{"compound": "C14H24Pb2", "space_group": "C2/m, no. 12", "method": "rVV10", "electron band mass [m₀]": 1.00}
{"compound": "SrCu2O2", "space_group": "I41/amd", "system": "-2% biaxial strain in the (100) plane", "method": "HSE06 hybrid DFT", "electron band mass [m₀]": 0.37}
{"compound": "Zn6Hg2S6TeSe", "space_group": "Imm2, no. 44", "system": "-1.6% isotropic strain within the (001) plane", "method": "DFT (PBEsol)", "electron band mass [m₀]": 0.09}
{"compound": "BaAg2C2O6", "space_group": "P-3, no. 147", "system": "fixed PbAg2C2O6 cell", "method": "r2SCAN+rVV10", "electron band mass [m₀]": 0.68}
{"compound": "Si6H22N2O6P2", "space_group": "P21/c, no. 14", "method": "HSE06+D3(BJ)", "remark": "doubtful", "electron band mass [m₀]": 1.87}
{"compound": "TlNaZn3O4", "space_group": "Cm, no. 8", "method": "DFT (PBEsol)", "electron band mass [m₀]": 0.80}
{"compound": "C20H14N4", "space_group": "P-1, no. 2", "system": "6 GPa", "method": "SCC-DFTB+LJ (tight binding)", "remark": "doubtful", "electron band mass [m₀]": 7.82}
{"compound": "Ca2LaCuSe4", "space_group": "Cmmm", "method": "r2SCAN meta-GGA", "remark": "doubtful", "electron band mass [m₀]": 0.56}
{"compound": "rhombohedral KNbO3", "system": "-1.5% isotropic strain within the (11-20) plane", "method": "WC", "electron band mass [m₀]": 0.42}
{"compound": "K4CuAgSbBi", "space_group": "Cm, no. 8", "system": "+1% axial strain in the [001] direction", "method": "EV93", "electron band mass [m₀]": 0.36}
{"compound": "K5AuCl4", "space_group": "C2/m, no. 12", "method": "revTPSS", "electron band mass [m₀]": 0.85}
{"compound": "Hf2ZrSnS8", "space_group": "P-1, no. 2", "system": "chemically ordered, P-1", "method": "N12", "remark": "doubtful", "electron band mass [m₀]": 0.52}